Simulation summary

Ag2InBS4 [I-4]
functional: PBEsol
average electron effective mass: 0.17 m_e

MgBaTe₂ [No. 63]
functional: r2SCAN
average electron effective mass: 0.41 m_e

BaSrLaNbO6 [Cm]
functional: HISS
remark: doubtful
average electron effective mass: 0.90 m_e

Hf3S5Se [Cm]
functional: HSE06+D3(BJ)
remark: doubtful
average electron effective mass: 0.56 m_e

Al5PAs4 [I-4]
functional: HLE17
remark: doubtful
average electron effective mass: 0.39 m_e

InAgSiSe₄ [No. 82]
functional: PBEsol
average electron effective mass: 0.14 m_e

SbScO3 [R3m]
functional: PBEsol
average electron effective mass: 0.59 m_e

SnBaNaK [No. 216]
functional: r2SCAN
average electron effective mass: 0.35 m_e

AuLa₂LiO₂Se₂ [No. 115]
functional: MGGAC
average electron effective mass: 0.36 m_e

Ra₄S₃O [No. 12]
functional: HSE06
average electron effective mass: 0.26 m_e

Mg₂La₄SrBaO₁₀ [No. 97]
functional: r2SCAN
average electron effective mass: 0.92 m_e

ZnSr₃N₂O [No. 123]
functional: revTPSS
remark: doubtful
average electron effective mass: 0.30 m_e

PbSrNa₂Br₆ [No. 146]
functional: PBEsol
average electron effective mass: 1.12 m_e

Bi₂Pb₃S₆ [No. 166]
functional: LDA
average electron effective mass: 0.21 m_e

AgYTe₂ [No. 10]
functional: r2SCAN
average electron effective mass: 0.39 m_e

CdMgK₂Sb₂ [No. 115]
functional: PBEsol
average electron effective mass: 0.12 m_e

Zn4SSeTe2 [I-42m]
functional: r²SCAN+D3(BJ)-ATM
average electron effective mass: 0.15 m_e

Po3Se2S4 [P1]
functional: r²SCAN+D3(BJ)
remark: doubtful
average electron effective mass: 0.30 m_e

Hg3MgSe2Te2 [R3m]
functional: HSE12
average electron effective mass: 0.04 m_e

LiScSe2 [P-3m1]
functional: HSE06
average electron effective mass: 0.60 m_e

Al₂MgTe₄ [No. 166]
functional: r²SCAN+D3(BJ)
average electron effective mass: 0.31 m_e

BiLaO₂I₂ [No. 99]
functional: rVV10
average electron effective mass: 0.22 m_e

TaLuN₂O [No. 42]
functional: r2SCAN
average electron effective mass: 0.52 m_e

Cd₄ZnS₂Te₃ [No. 160]
functional: EV93
average electron effective mass: 0.14 m_e